{"compound": "Au4LaSn6", "space_group": "I-42m, no. 121", "method": "r2SCAN", "formation energy [eV/atom]": -0.3}
{"compound": "BrHHfSe", "space_group": "R3m, no. 160", "method": "r²SCAN+rVV10", "formation energy [eV/atom]": -1.3}
{"compound": "IrMgRhTa", "space_group": "I-4m2, no. 119", "method": "r2SCAN", "formation energy [eV/atom]": -0.7}
{"compound": "BeTe2Zn", "space_group": "Pmc21, no. 26", "method": "r²SCAN+rVV10", "formation energy [eV/atom]": -0.5}
{"compound": "Ba8IrPt3", "space_group": "R-3m, no. 166", "method": "r²SCAN+rVV10", "formation energy [eV/atom]": -0.5}
{"compound": "Sc3Ni2Al", "space_group": "Fd-3m", "method": "r2SCAN", "formation energy [eV/atom]": -0.5}
{"compound": "Se2Br", "space_group": "C2/m", "method": "r²SCAN+rVV10", "formation energy [eV/atom]": 0.0}
{"compound": "Rh2ScZr2", "space_group": "Cmcm, no. 63", "method": "r2SCAN", "formation energy [eV/atom]": -0.7}
{"compound": "CuGe2Ni3Sr2", "space_group": "P3m1, no. 156", "method": "r2SCAN", "formation energy [eV/atom]": -0.4}
{"compound": "AuNi4Zn5", "space_group": "P4/mmm, no. 123", "method": "r2SCAN", "formation energy [eV/atom]": -0.2}
{"compound": "ordered Mg0.5Zn0.5Al2", "space_group": "Cmc21, no. 36", "method": "r2SCAN", "formation energy [eV/atom]": 0.0}
{"compound": "AgMnF6", "space_group": "I4/mmm", "method": "r²SCAN+U", "formation energy [eV/atom]": -2.0}
{"compound": "C10H10N2O", "space_group": "P-1, no. 2", "method": "r²SCAN+rVV10", "formation energy [eV/atom]": -0.1}
{"compound": "Cs2PaS6Y2", "space_group": "C2/m, no. 12", "method": "r²SCAN+rVV10", "formation energy [eV/atom]": -2.1}
{"compound": "Tb2CuGe4O12", "space_group": "P-1", "method": "r2SCAN", "formation energy [eV/atom]": -2.3}
{"compound": "BaF22Ru2Xe5", "space_group": "Fmmm, no. 69", "method": "r2SCAN", "formation energy [eV/atom]": -1.6}
{"compound": "LaCo2GeP", "space_group": "I4mm", "method": "r2SCAN", "formation energy [eV/atom]": -0.8}
{"compound": "Cu2FS", "space_group": "R-3m, no. 166", "method": "r2SCAN", "formation energy [eV/atom]": -0.7}
{"compound": "inverse Heusler Fe2GeRu", "method": "r2SCAN", "formation energy [eV/atom]": -0.1}
{"compound": "Ca2S4Sn", "space_group": "Pbam, no. 55", "method": "r2SCAN", "formation energy [eV/atom]": -1.6}
{"compound": "Ti2CoPt2CuZn2", "space_group": "P-4m2", "method": "r2SCAN", "formation energy [eV/atom]": -0.6}
{"compound": "BF4H5O2", "space_group": "P21/c, no. 14", "method": "r²SCAN+rVV10", "formation energy [eV/atom]": -1.9}
{"compound": "AlInN2Ti4", "space_group": "P-6m2, no. 187", "method": "r2SCAN", "formation energy [eV/atom]": -1.2}
{"compound": "Br2KO4Sb3", "space_group": "Amm2, no. 38", "method": "r2SCAN", "formation energy [eV/atom]": -1.4}
{"compound": "CrI8Li5", "space_group": "Cmmm, no. 65", "method": "r²SCAN+U+rVV10", "formation energy [eV/atom]": -1.1}
{"compound": "Ca2IrCdN", "space_group": "P4/mmm", "method": "r2SCAN", "formation energy [eV/atom]": -0.7}
{"compound": "Br2CdSSn", "space_group": "Cmcm, no. 63", "method": "r²SCAN+rVV10", "formation energy [eV/atom]": -0.8}
{"compound": "CaCd3Br8", "space_group": "R-3m", "method": "r²SCAN+rVV10", "formation energy [eV/atom]": -1.4}
{"compound": "AlH6I3N2", "space_group": "C2/m, no. 12", "method": "r²SCAN+rVV10", "formation energy [eV/atom]": -0.6}
{"compound": "cubic rubidium hexafluorotitanate", "method": "r2SCAN", "formation energy [eV/atom]": -3.5}
{"compound": "Ce2CoK2O6", "space_group": "C2/m, no. 12", "method": "r²SCAN+U", "formation energy [eV/atom]": -2.6}
{"compound": "AuCa2CuN", "space_group": "P21/m, no. 11", "method": "r2SCAN", "formation energy [eV/atom]": -0.7}